DFT results

* V3Ge on CdSe(0001): DFT-r2SCAN γ_int 0.59 J m⁻²
* film of Ba3Ta on a-SiO2: r2SCAN with HSE06 band edges (remark: a learned potential made the glass; doubtful) hole injection barrier 6.459 eV
* film of crystalline Ta3Al on a-ZrO2, with 7 O/nm² at the interface: DFT-r2SCAN (remark: a learned potential made the glass) work function Φ of the detached electrode 4.921 eV, work of adhesion Wad for rigid separation 3.304 J m⁻²
* P4/mmm BaNb4O6(001) on Pa-3 RuTe2(100): r2SCAN+rVV10 smallest cross-interface atomic separation 3.51 Å, dipole-induced potential shift at the interface -3.66 eV